spin-polarised G0W0@HSE06 (with r2SCAN+U's spin-orbit coupling added) run on CdNi₂O₄ (I4₁/amd), start: HSE06 finished: fundamental gap from one-shot GW on top of HSE06 including spin–orbit effects = 1.86 eV, exchange splitting of the conduction band minimum from G0W0 on top of HSE06 including spin-orbit coupling = 0.51 eV, onset of unoccupied d states measured from EC (G0W0+SOC, HSE06 starting point) = 0.00 eV
spin-polarised G0W0@HSE06 (with r2SCAN+U's spin-orbit coupling added) run on MgCoF6 (R-3), start: HSE06 finished: fundamental gap from one-shot GW on top of HSE06 including spin–orbit effects = 4.86 eV, exchange splitting of the conduction band minimum from G0W0 on top of HSE06 including spin-orbit coupling = 0.00 eV, onset of unoccupied d states measured from EC (G0W0+SOC, HSE06 starting point) = 0.00 eV